Al₃As₂InSb₂ (Cm, monoclinic), In-site Ga, 1/4 substitution / BEEF-vdW / energy of substitution -0.26 eV
C₈Si₅Ta₃ (Pm, monoclinic), Si-site Al (site 4 of 5), 1/10 substitution / DFT-HSE06 / energy of substitution -0.76 eV